Within transition-state theory with Eckart tunneling on ωB97M-V//ωB97X-D3(BJ), the gas-phase ligand-exchange reaction MoO2Br2 + SiCl4 → MoO2BrCl + SiBrCl3 (remark: not checked against measurements) is found to have a log10 of the reaction probability per collision (100 °C, high-pressure limit) of -23.7, a log10 of the reaction probability per collision (200 °C, high-pressure limit) of -19.9, a log10 of the reaction probability per collision (300 °C, high-pressure limit) of -17.4 and a log10 of the reaction probability per collision (400 °C, high-pressure limit) of -15.6.
A Zn atom (with a share of the trapped electrons; neighbours O at 1.98, 2.06 and 2.10 Å; nearest metal Zn at 2.62 Å; 4.12 Å from the defect) at interstitial H (charge -1; as a hydroxyl; nearest metals Zn at 2.0 Å, In at 2.4 Å, In at 2.7 Å, In at 2.7 Å and In at 3.0 Å) in amorphous InZnO_x (In/Zn = 1/1) was studied in HSE06 ΔSCF on r²SCAN geometries (remark: not checked against measurements; a learned potential made the glass; metals trap two of the electrons, and in HSE06 such forms are almost never as stable as charge +1; without the cell's charged background, about 0.2 eV higher per unit of positive charge), where its core-level Zn 2p binding-energy shift (relative to its element's mean in the defect-free film) equals 0.12 eV.
Within RPBE//r²SCAN+rVV10, the etch step *TaCl4 + *Cl → TaCl5(g) (the Ta is an adatom, and takes Cl from the terrace) on Ta(110) with 4.9 Cl per nm² on its terrace (1.23 nm² cell) (remark: not checked against measurements) is found to have a reaction energy (to the separated products) of 2.26 eV.
polar orthorhombic (Pca21) HfO2 with Sr on 3.12% of the cation sites and compensating vacancies on 1.56% of the O sites ((111) film at +2% biaxial strain, one quasi-random Hf31SrO63 cell, uniform polarization reversal with the polar and spacer layers swapping roles) was studied in DFT-PBEsol (remark: not checked against measurements), where its energy of the reversed state relative to the start, with the dopants left in place equals 11.7 meV per formula unit and its spontaneous polarization (half the charge switched along c) equals 45.6 μC/cm².
Within r²SCAN+rVV10//rev-vdW-DF2, the deposition of solid Ir from IrH(PF3)4 vapor and 1/4 equiv of HCHO gas with release of 4 PF3, 1/4 CH4 and 1/4 H2O as gases (remark: this method missed its lab check, putting depositions too far uphill) is found to have an electronic reaction energy of 2.39 eV, a reaction free energy with each gas at 1 bar (200 °C) of -0.26 eV, a reaction free energy with each gas at 1 bar (300 °C) of -0.77 eV and a reaction free energy with each gas at 1 bar (400 °C) of -1.27 eV.
the gas-phase dissociative ionization e⁻ + AlH2(SMe) → AlH(SMe)⁺ + H + 2 e⁻ was studied in CCSD(T)//ωB97X-D3(BJ) (remark: not checked against measurements), where its thermochemical threshold energy at 0 K equals 10.49 eV.
the second intermediate in the aqueous cleavage of the Zr-O bond of Zr(OH)3-OSi(OH)3 (a cluster model of a silicate of Zr) by H3PO4 (3 further explicit waters, etchant at 1 mol/L, a path on which the metal first binds the new group; at this point: with the bond whole and a new group other than water on the metal) was studied in ωB97M-V/SMD//B3LYP-D4, where its Zr-O Wiberg bond order (bond to the leaving group) equals 0.30, its intrinsic atomic orbital charge on the central Zr equals 1.74 e and its intrinsic atomic orbital charge on the leaving O equals -0.88 e.
Within RPBE//r²SCAN+rVV10, the ligand transfer F* + Al(CH3)3 → CH3* + AlF(CH3)2, which hands CH3 to a top Si atom (originally bonded to 3 N and 1 F) on β-Si3N4(0001) surface terminated with 6.0 F and 6.0 NH per nm² (1.50 nm² cell) (remark: not checked against measurements) is found to have an adsorption energy before reaction (negative if bound) of 0.17 eV, a reaction energy (from the separated reactants to the separated products) of -0.29 eV, a reaction energy (from the separated reactants to the adsorbed products, before desorption) of -0.05 eV and a desorption energy of the gaseous product of -0.24 eV.
the gas-phase dissociative ionization e⁻ + Si(nPr)F2 → SiF2 + nPr⁺ (rearranged) + 2 e⁻ was studied in PBE0-D3(BJ)//ωB97X-D3(BJ) (remark: not checked against measurements), where its thermochemical threshold energy at 0 K equals 8.97 eV.
the gas-phase dissociative ionization e⁻ + VMe4 → VMe3 + CH3⁺ + 2 e⁻ was studied in r²SCAN-D4//ωB97X-D3(BJ) (remark: not checked against measurements), where its thermochemical threshold energy at 0 K equals 12.49 eV.
Within a collision-limit estimate on PBE0-D3(BJ), the gas-phase reaction AsMe2(NHtBu) → AsMe2 + NHtBu (remark: not checked against measurements) is found to have a log10 of an upper bound on the high-pressure rate constant in s⁻¹ (200 °C) of -8.3, a log10 of an upper bound on the high-pressure rate constant in s⁻¹ (300 °C) of -3.4 and a log10 of an upper bound on the high-pressure rate constant in s⁻¹ (400 °C) of 0.1.
Within transition-state theory on r²SCAN+rVV10, tricarbonyl(trimethylenemethane)ruthenium adsorbed on a full inhibitor layer of bis(dimethylamino)dimethylsilane (bound by SiMe2(NMe2)2 → SiC6H17N2* + ½ H2; 1.9 per nm²) on bare (0001) face of ruthenium (1.57 nm² cell) (remark: not checked against measurements; with estimated vibrations) is found to have a log10 of the rate constant of molecular desorption in s⁻¹ (150 °C) of 12.9.
Within DFT-PBEsol, rutile-type TiO2 ((111) film at +1% biaxial strain, space group C2, the ideal rutile cell's axes a ≤ b, single domain at 0 K and fixed strain) (remark: the same calculation in r2SCAN+rVV10 missed its lab check; undoped rutile TiO2 comes out much too soft) is found to have a permittivity between fields of ±1 MV/cm (normal to the film) of 363, a polarization induced by 1 MV/cm (normal to the film) of 32.07 μC/cm² and an energy density stored at 1 MV/cm (normal to the film) of 12.40 J/cm³.
Within ωB97M-V/SMD//B3LYP-D4, the second transition state in the aqueous cleavage of the Ge-O bond of Ge(OH)3-OSiH3 (a cluster model of SiGe's oxide) by HBr (3 further explicit waters, etchant at 1 mol/L, its parts already together, associative path; at this point: Ge-O breaks) is found to have a Ge-O Wiberg bond order (bond to the leaving group) of 0.17, an intrinsic atomic orbital charge on the central Ge of 1.54 e and an intrinsic atomic orbital charge on the leaving O of -0.88 e.
Within RPBE//r²SCAN+rVV10, the etch step *NbOCl2 + *Cl → NbOCl3(g) (the Nb is an adatom, and takes Cl from the terrace) on Nb(110) with 4.9×10¹⁴ cm⁻² Cl adsorbed on the terrace (1.23 nm² cell) (remark: not checked against measurements) is found to have a reverse barrier (from the adsorbed products) of 0.25 eV and an overall barrier (largest rise from any state to a later one, desorption included) of 2.11 eV.
LaAg2 (Imma, orthorhombic) (r2SCAN structure, axes a < b < c) was studied in PBEsol + Boltzmann transport with a constant mean free path (remark: the same calculation in r2SCAN missed its lab check), where its apparent carrier density from the size of the mean Hall coefficient at 295 K equals 6.75 ×10²² cm⁻³ and its Hall mobility at 295 K per nm of mean free path equals 0.615 cm²/(V s).
Co on Al's site in zinc-blende AlAs (F-43m) (charge -1, 3 unpaired electrons, no free-carrier scattering, 1e20 defects/cm³) was studied in PBEsol (partly with r²SCAN force constants) + T-matrix and Boltzmann transport (remark: the same calculation in r2SCAN missed its lab check on dopants that give free carriers; leaves out scattering by the defect's spin or reorientation), where its lattice thermal conductivity at 300 K (with only the defect's mass change) equals 57.2 W/(m K).
CC(O)O* → CCO* + O* on Cu(111) was studied in optB88-vdW//rev-vdW-DF2 (remark: not checked against measurements), where its reaction energy (each species adsorbed separately) equals -0.90 eV.
Within LAK, In3Te4 (R-3m, rhombohedral) (r2SCAN structure) (remark: without dispersion, so weakly bound layers or chains may lie too far apart) is found to have a mean Fermi velocity of 8.48 ×10⁵ m/s.
SiGe (F-43m) with Ga replacing 0.926% of the Ge atoms (2.2×10²⁰ cm⁻³) (ordered alloy, periodic array of neutral dopants, at the undoped r2SCAN lattice, no spin-orbit coupling) was studied in DFT-r2SCAN (remark: not checked against measurements), where its dopant scattering potential for holes (rms matrix element times cell volume, between states 0.38 Å⁻¹ apart and 0.14 eV from the band edge) equals 86 eV Å³.
Within HSE06//r²SCAN+rVV10, initially bare (110)-oriented InP after a surface uptake of 6.1 × 10¹⁴ HBr/cm² (1.47 nm² cell) (remark: a rebuilt layer, which a real surface needn't reach; r2SCAN+rVV10 missed its lab check on level shifts) is found to have a highest occupied level of the slab's upper half (relative to vacuum) of -7.54 eV and a lowest unoccupied level of the slab's upper half (relative to vacuum) of -5.31 eV.
interstitial Cu at the Σ5 (210)[001] symmetric tilt grain boundary in diamond-cubic Si (charge 0, one solute atom per 0.99 nm²) was studied in DFT-HSE06 (remark: not checked against measurements), where its segregation energy from an interstitial site in bulk Si (negative if bound) (most stable site) equals -0.48 eV.
Within transition-state theory on optB88-vdW//r²SCAN+rVV10, the reaction [C5H7O2]* + Hf(OtBu)4 → OtBu* + [C5H7O2]Hf(OtBu)3* (Hf(OtBu)4 = tetrakis(tert-butoxo)hafnium) at a full inhibitor layer of acetylacetone (enol) (bound by Hacac + OH* → C5H7O2* + H2O; 3.3 per nm²), less one molecule per cell, on non-crystalline HfO2 with 6.7 surface OH groups per square nanometer (1.19 nm² cell, gas at 10 Pa) (remark: not checked against measurements; an unconfirmed saddle; crowded by its periodic images; one patch of a glass that a learned potential made; with estimated vibrations) is found to have a log10 of the rate constant of the reaction from the adsorbed state in s⁻¹ (250 °C) of -8.4.
the 180° domain wall on (11-20) in wurtzite Al0.750Sc0.125B0.125N (the armchair inversion boundary, one random arrangement of 240 sites) was studied in r²SCAN on r²SCAN+rVV10 geometries (remark: not checked against measurements), where its wall energy equals 182 mJ/m² and its mean barrier for the wall to move one step, held flat equals 171 mJ/m².
a single gas-phase pair of neutral Ne and Os atoms (lowest electronic state found, head-on collision, by centre-of-mass energy) was studied in scalar-relativistic LDA (remark: not checked against measurements), where its distance of closest approach (at 300 eV) equals 0.723 Å, its distance of closest approach (at 1000 eV) equals 0.517 Å and its distance of closest approach (at 3000 eV) equals 0.3539 Å.
gaseous SiMe(SH)⁻ (doublet, anion of: methyl(sulfanyl)silicon) was studied in ωB97X-D3(BJ), where its Si-C distance equals 1.950 Å, its Si-S distance equals 2.269 Å and its C-Si-S angle equals 92 degrees.
polar Pca2₁ ZrO2 with cation-site fractions of 6.25% Al and 6.25% Ta (stress-free, one quasi-random Zr28Al2Ta2O64 cell, single domain, axis 1 the long one and 3 along the polarization as counted from fluorite) was studied in r²SCAN+rVV10 (remark: not checked against measurements), where its elastic constant C44 equals 82 GPa, its elastic constant C55 equals 73 GPa and its elastic constant C66 equals 112 GPa.
the gas-phase dissociative ionization e⁻ + Pd(allyl)H → Pd(allyl) + H⁺ + 2 e⁻ was studied in CCSD(T)//ωB97X-D3(BJ) (remark: not checked against measurements), where its thermochemical threshold energy at 0 K equals 16.48 eV.
the aqueous equilibrium [Sc(OH)3(H2O)3] ⇌ [Sc(OH)4(H2O)2]⁻ + H⁺ was studied in DLPNO-CCSD(T)/CBS//B3LYP-D4 plus ωB97M-V/SMD solvation with no outer waters and a literature proton hydration energy (remark: the same calculation in ωB97M-V/SMD missed its lab check; the method's mean absolute error on like measurements is 4.4 log units), where its pKa at 25 °C equals 15.1.
Within DFT-r2SCAN, an In atom (bonded to 5 O and 1 H; to 6 O without the defect; 2.33 Å from the defect) at an O vacancy holding one H (charge -1; as H on metal; the missing O was bonded to 3 In and 1 Zn; nearest metals Zn at 1.6 Å, In at 1.9 Å, In at 2.4 Å, In at 2.4 Å and Ga at 3.5 Å) in amorphous InGaZnO4 (remark: such values missed their lab check, which had only other elements; a learned potential made the glass; metals trap two of the electrons, and in HSE06 such forms are almost never as stable as charge +1) is found to have a quadrupole coupling C_Q of ¹¹⁵In of -184 MHz and a field-gradient asymmetry η of 0.54.
a 4-layer stack of WS2 in AbA BcB CaC AbA stacking (sites lettered from the bottom, anions in capitals) was studied in rev-vdW-DF2 with spin-orbit coupling (remark: not checked against measurements), where its share of the conduction band minimum on layer 1 from the bottom equals 36 %, its share of the conduction band minimum on layer 2 from the bottom equals 41 %, its share of the conduction band minimum on layer 3 from the bottom equals 19 % and its share of the conduction band minimum on layer 4 from the bottom equals 4 %.
the Si–N bond-breaking reaction between HF and Si(NHSiH3)(NH2)2-NH2 (silicon nitride in the cluster approximation) under aqueous conditions (3 further explicit waters, etchant at 1 mol/L, associative path) was studied in LC-ωPBE-D3(BJ)/SMD//B3LYP-D4 (remark: this method missed its lab check; ωB97M-V's Si-N barriers are far below those from measured etch rates), where its Gibbs energy barrier at 25 °C (largest rise from the reactants or any minimum reached first) equals 21.6 kJ/mol and its log10 of the Eyring rate per bond in s⁻¹ (25 °C, 1 mol/L of etchant) equals 9.0.